Simulation summary

MgCo(OH)2Cl2 (P3m1, #156) by HSE06 → theoretical VBM–CBM gap 4.57 eV
Na2Mo2O5(SeO3)2 (C2/c, #15) by r2SCAN → electron effective mass m* 14.00 m₀
Tl4Y3UTe8 (R-3m, #166) by r2SCAN+rVV10 → me* in the ab plane 0.56 m₀
Ag3PuCl2F6 (C2/m, #12) by r2SCAN+U → chlorine electric field gradient (Vzz) -9.69 ×10²¹ V/m², EFG asymmetry parameter η at the Cl site 0.74, Cl quadrupolar coupling constant CQ (absolute value) 19.1 MHz, highest Cl NQR frequency 10.4 MHz
Ba2Pd2Ag15 (R-3m, #166) by r2SCAN → barium electric field gradient (Vzz) 1.78 ×10²¹ V/m², EFG asymmetry parameter η at the Ba site 0.00, Ba quadrupolar coupling constant CQ (absolute value) 10.2 MHz, highest Ba NQR frequency 5.08 MHz, palladium electric field gradient (Vzz) 3.23 ×10²¹ V/m², EFG asymmetry parameter η at the Pd site 0.00
Y2BiWO8 (Cmmm) by r2SCAN → real part of the dielectric constant at a wavelength of 633 nm 4.7, Im(ε) at 633 nm 1.4
Nb2Ru5GaSi2 (P4/mbm, #127) by r2SCAN → niobium electric field gradient (Vzz) 8.63 ×10²¹ V/m², EFG asymmetry parameter η at the Nb site 0.49, Nb quadrupolar coupling constant CQ (absolute value) 66.7 MHz, highest Nb NQR frequency 10.9 MHz, gallium electric field gradient (Vzz) 2.85 ×10²¹ V/m², EFG asymmetry parameter η at the Ga site 0.00
TiFeCoZn (P-4m2, #115) by r2SCAN → net magnetic moment μ 0.06 μ_B/atom
(H3S)(BF4) (P-1, #2) by r2SCAN+rVV10 → formation energy -1.82 eV/atom
RbMn(SO4)2 (C2/m, #12) by r2SCAN+U → shortest S–O bond length 1.45 Å, shortest Mn–O bond length 1.95 Å, shortest Rb–O bond length 3.01 Å
CrFe5 (Cmmm, #65) by r2SCAN → optical absorption per unit volume of a small spherical particle in water between 400 and 700 nm 11 μm²/μm³, optical absorption per unit volume of a small spherical particle in water between 700 and 1350 nm 3.9 μm²/μm³
Mn4SnSe8 (R-3m, #166) by HSE06 → theoretical VBM–CBM gap 0.00 eV